First-principles data

ordered In1.5Ga0.5Se3 (R3) by SCAN (remark: doubtful: it includes the strain energy of another functional's geometry) -> E_form -0.53 eV per atom
TiS2 (P-3m1) by PBE+D3(BJ) -> E_form -1.43 eV per atom; vs observed: formation enthalpy -407.1 kJ/mol (A (low-temperature solid), 298 K)
BiSeS (C2/m) by optB88-vdW -> E_form -0.38 eV per atom
Cu2ZnTiS4 (I-4) by PBE -> E_form -0.76 eV per atom